{"compound": "Ti-Pd-In compound Ti2PdIn", "space_group": "P4/mmm, No. 123", "system": "neutral vacant Pd site (Va_Pd), periodic cell with 32 atoms", "method": "HSE12s", "density of states N(E) averaged over approximately E_F ± 0.4 eV [states/eV per atom]": 0.885}
{"compound": "Mg2Nb16C9 (magnesium niobium carbide)", "space_group": "Cm, No. 8", "system": "large pair separation", "method": "HSE06", "density of states N(E) averaged over approximately E_F ± 0.4 eV [states/eV per atom]": 0.393}
{"compound": "Mo-Al compound Mo4Al3", "space_group": "I4/mmm, No. 139", "system": "Ga-on-Al substitution (Ga_Al) (next to 8 Al and 6 Mo), 1 in every 15 substituted", "method": "PBEsol", "density of states N(E) averaged over approximately E_F ± 0.4 eV [states/eV per atom]": 0.542}
{"compound": "Mn-Fe-Pd-Ni compound Mn2FePdNi8", "space_group": "Amm2, No. 38", "method": "WC", "density of states N(E) averaged over approximately E_F ± 0.4 eV [states/eV per atom]": 0.884, "spin polarization ratio near the Fermi energy [%]": -16.69, "maximum local spin moment [μ_B]": 3.330}